Calculated properties

r2SCAN run on Cu6Ga (R-3m), keeping the Cu6Pb lattice finished: mean distance to the nearest neighbour = 2.543 Å, mean distance from the Ga site to its 14 nearest neighbours = 2.856 Å
r2SCAN run on Ag2Ir5 (I4/mmm), keeping the Ag2Cu5 lattice finished: mean distance to the nearest neighbour = 2.571 Å, mean distance from the Ir site to its first shell of neighbours = 2.693 Å
PBEsol run on Co5Ni4 (I4/mmm), +1.5% shear, axes [001] and [110] finished: mean distance to the nearest neighbour = 2.424 Å, shortest distance from Ni to its first shell of neighbours = 2.424 Å, longest distance from Ni to its first shell of neighbours = 2.480 Å
r2SCAN+rVV10 run on Mg2CdGeS4 (Cm), +3% (001) biaxial strain, out-of-plane dimension fixed finished: mean distance to the nearest neighbour = 2.534 Å, shortest distance from Ge to its first shell of neighbours = 2.448 Å, longest distance from Ge to its first shell of neighbours = 3.028 Å